Calculated properties

crystal & symmetry & theory & remark & energy of mixing from Pb3CdSn2Te6 and Pb3CdSn2Se6 in the Cmmm structure [meV/atom] \\
\hline
Cd1 Pb3 Se2 Sn2 Te4 & No. 65 & DFT-LDA & doubtful: it includes the strain energy of another functional's geometry & 31.92 \\
Cd1 Pb3 Se5 Sn2 Te1 & No. 65 & WC & doubtful: it includes the strain energy of another functional's geometry & 11.71 \\